Computed values

- LaCuOS in P4/nmm, As substituting for S, 1 in 8: SevenNet-0 (machine-learned potential) energy of substitution 1.29 eV
- SrPbZrTiO6(100) surface in I-4, #82, 5.7 Å thick: r2SCAN surface energy σ 0.88 J/m2
- W4Ge3Si5 in Amm2, #38, neutral W vacancy (V_W) (next to 1 Ge and 9 Si), 24-atom supercell, elemental reference states: PET-OMat-S (machine-learned potential) E_f 3.34 eV
- MgCdGa4O8 in F-43m, neutral O vacancy (next to 1 Cd and 3 Ga), 28-atom cell: PBE mean radial displacement of the defect's first coordination shell (positive outward) -0.124 angstrom, maximum host-atom displacement 0.598 angstrom
- In3Ga4AlSe8 in P3m1, #156, substitutional Hg impurity at the Ga site (Hg_Ga) (site 1 of 4), 25% Hg-doped: r2SCANh computed width of the largest electronic gap close to E_F 0.460 eV, computed energy gap between occupied and unoccupied states 0.000 eV
- Ni3S4 in I41/amd, Mg substituting for Ni (4-fold site), 1 in 12: r2SCAN energy of substitution -0.80 eV
- Ta3NbN4O4 in Cm, C substituting for N (next to 1 Nb and 1 Ta), 12.5% C: r2SCAN lattice parameter a 13.17 angstrom, cell length b 3.865 angstrom, unit-cell parameter c 6.764 angstrom, mean dopant–neighbour distance over the 2 closest atoms 1.997 angstrom, atomic volume change ΔΩ/Ω_0 0.964 %
- InGaSe2 in Cm, #8: PBE+D3 (remark: doubtful: it includes the strain energy of another functional's geometry) E_f -0.58 eV/atom